{"formula": "normal spinel magnesium orthotitanate", "sg": "Fd-3m", "case": "on the lattice of Fe2TiO4", "xc": "GGA-PBEsol", "Poisson's ratio νH in the Hill approximation": 0.277, "polycrystalline P-wave velocity [km s⁻¹]": 8.584, "shear sound speed (polycrystalline) [km s⁻¹]": 4.767, "θD^el [K]": 720.5, "lab value": "unstrained Mg2TiO4 (spinel, Fd-3m): longitudinal speed of sound 8.48 km/s (polycrystal), transverse speed of sound 4.67 km/s (polycrystal)"}